Calculated properties

PBE predicts that Ge3Si3N8 (C2) ((010) in-plane biaxial strain of -1.2%) has a maximum distance from Ge to its first-shell neighbors of 1.874 angstrom and an ε_zz (z normal to the (010) plane) of 1.276 %.

PBE+D3(BJ) gives WTiMo2Te8 (Pm) ((010) in-plane biaxial strain of +1.5%) an a-axis length of 6.509 angstrom, a lattice constant b of 3.426 angstrom, a cell parameter along the c axis of 13.31 angstrom, a density ρ of 8.103 g/cc, a mean nearest-neighbour distance of 2.736 angstrom and a shortest Ti nearest-neighbour distance of 2.721 angstrom.